Calculated properties

Task: estimate the PET-OMat-S+D3(BJ) (machine-learned potential) result for S2 Se1 Y2 (P-3m1).
Answer: ΔE_f -1.66 eV per atom

Q: What does GGA-PBE give for O4 Ti1 V1 (I-4m2) (remark: doubtful: it includes the strain energy of another functional's geometry)?
A: The ΔE_f is -2.62 eV per atom.

Task: estimate the MACE-MPA-0 (machine-learned potential) result for Cr1 Mo1 N2 (P-3m1) (P-3m1 ordering, 62% unlike pairs) (remark: doubtful: the cells may differ in a second way, such as a distortion that only some of them made, so their differences needn't come from the stated change).
Answer: ΔE_f -0.43 eV per atom

Task: estimate the r²SCAN result for Al1 Bi2 O6 Ru1 (R-3) (remark: doubtful: it includes the strain energy of another functional's geometry).
Answer: ΔE_f -1.69 eV per atom

Task: estimate the DFT-LDA result for Pd3AlPb2I2 (Imm2) (remark: doubtful: it includes the strain energy of another functional's geometry).
Answer: ΔE_f -0.34 eV per atom

Task: estimate the r²SCAN result for ordered PdGe0.5Si0.5 (Pmn21) (remark: doubtful: it includes the strain energy of another functional's geometry).
Answer: ΔE_f -0.46 eV per atom

Q: What does GGA-PBE give for Hf3VCN3 (Amm2) (spins ferromagnetic)?
A: The ΔE_f is -1.40 eV per atom.

Q: What does SCAN give for Co3 Fe8 Ni1 (Pm-3m) (remark: doubtful: it includes the strain energy of another functional's geometry)?
A: The ΔE_f is 0.40 eV per atom.